DFT results

At the r²SCAN level, the KBaBiNbO6 (100) surface (space group F-43m) shows a surface energy of 0.69 J/m².